With r²SCAN on HSE06 geometries, we obtain for the C_O–Si_Hf center in hafnium oxide (space group Pca2₁, orthorhombic) (charge +1, spin 1/2, on the O site with 4 Hf at a mean 2.18 Å, about C1 symmetry, nucleus: Hf with 6 O at 1.99 to 2.28 Å and 1 C at 2.35 Å, 2.35 Å from the atom with the most spin) (remark: the electron may be partly the host's own; the isotropic part lacks core polarization) an isotropic component of the ¹⁷⁷Hf hyperfine tensor of -12.3 MHz and a dipolar ¹⁷⁷Hf hyperfine coupling constant T (A∥ = a_iso + 2T) of -0.88 MHz.